Simulation summary

Q: What does r2SCAN+rVV10 with HSE06 band edges give for 1L-MoSeTe/1L-CdI2 (remark: this method failed a lab check: barrier for holes)?
A: The hole barrier from the lower sheet into the upper is -1.686 eV.

Task: estimate the r2SCAN+rVV10 with HSE06 band edges result for 1L-PtSTe/1L-WTe2 (remark: this method failed a lab check: barrier for holes).
Answer: hole barrier from the lower sheet into the upper 0.240 eV

Q: What does r2SCAN+rVV10 with HSE06 band edges give for 1L-PtTe2/1L-PtS2 (remark: this method failed a lab check: barrier for holes)?
A: The hole barrier from the lower sheet into the upper is -2.160 eV.

Task: estimate the r2SCAN+rVV10 with HSE06 band edges result for 1L-WSSe/1L-ZrSe2 (remark: this method failed a lab check: barrier for holes).
Answer: hole barrier from the lower sheet into the upper -0.709 eV